crystal  system  theory  remark  binding energy (positive if bound) relative to interstitial F 7.5 Å into the Ge (Fermi level at the VBM of Ge) [eV]  binding energy (positive if bound) relative to interstitial F 7.5 Å into the Ge (Fermi level at mid-gap of Ge) [eV]  binding energy (positive if bound) relative to interstitial F 7.5 Å into the Ge (Fermi level at the CBM of Ge) [eV]
germanium dangling bond with three germanium neighbors after fluorine addition, close to the interface of GeO₂ with Ge(001)  d_int = 0.8 Å (in Ge, from interface #1)  r2SCAN  one site in one model; the site was built around H, so may be tight; a lower structure may be missing; not checked against measurements  1.57  1.30  1.04